First-principles data

According to harmonic transition-state theory on rev-vdW-DF2, CH2* → CH* + H* on Ir(111) already carrying 5.8 × 10¹⁴ I adatoms/cm² (surface cell area 1.03 nm²) (remark: this method missed its lab check on clean surfaces' barriers; an adsorbed state may be short-lived; the saddle is mainly another motion than the bond's breaking) has a log10 of the forward rate constant in s⁻¹ (200 °C) of 12.0, a log10 of the forward rate constant in s⁻¹ (300 °C) of 12.2 and a log10 of the forward rate constant in s⁻¹ (400 °C) of 12.3.